Calculated properties

formula & system & theory & remark & ΔG⦵ at 25 °C [kJ mol⁻¹] \\
\hline
aqueous conversion of [RuF3(OH)2(H2O)]⁻ (octahedral, triplet) to [RuF3(OH)2(H2O)]⁻ (octahedral, singlet) & - & LC-ωPBE-D3(BJ)/SMD//B3LYP-D4 with no outer waters & not checked against measurements & 68.9 \\
aqueous conversion of [Cu(C2H3N3)(H2O)2]⁺ (distorted T-shaped, singlet, ligand bound by 1 ring N, protonated at ring N) to [Cu(C2H3N3)(H2O)2]⁺ (T-shaped, singlet, ligand bound by 1 ring N, protonated at ring N) & ligand, in any protonation state: 1,2,4-triazole & LC-ωPBE-D3(BJ)/SMD//B3LYP-D4 with no outer waters & not checked against measurements & 6.1 \\